[r2SCAN+rVV10] Re_5 supported on β-Si3N4 (10-10) with 4.5 NH2 per nm² and 4.5 NH per nm² (remark: this method missed its lab check; reactions weren't searched for, so a lower one may exist): energy difference E(surface bonds broken) − E(lowest intact form) = -3.64 eV
[rev-vdW-DF2] low-cristobalite SiO2(101) (single-silanol coverage: 4.9 nm⁻²), band of the O-H stretch of hydrogen-bonded OH bonded to Si (one mode per cell) at the reacting site after the step Ta-O-H* + HfCl4 → Ta-O-HfCl3* + HCl (earlier: TaCl5 binds at O-H and loses Cl as HCl, then H2O replaces the grafted group's Cl with OH, releasing HCl (four times)), 1.6 nm² cell (remark: the product may have lower forms): average length of the bonds undergoing the stretching vibration = 0.989 angstrom
[r2SCAN+rVV10 on rev-vdW-DF2 geometries] (111) face of bare iridium, ordered monolayer of the phosphonic acid C11H25O4P (R-PO(OH)2 → RPO3H* + ½ H2, R = 11-hydroxyundecyl), 3.93 molecules per nm², 1 per cell (remark: not checked against measurements): work function of the unfunctionalized surface = 5.63 eV
[PBE0-D3(BJ) on r2SCAN+rVV10 geometries] a-HfSiO4, reaction Hf-O + CH3OH → Hf-OCH3 + H-O of one molecule with one Hf-O bond, at one 2.11 Å bond picked as typical, with the attacked Hf bonded to 6 O, and the leaving O to 1 Si and 2 Hf at angles of 92° and 135° to the bond (remark: a learned potential made the glass): calculated Γ-point band gap of the cell before the molecule is introduced = 6.57 eV, calculated Eg(Γ) of the cell in the reactant complex = 6.70 eV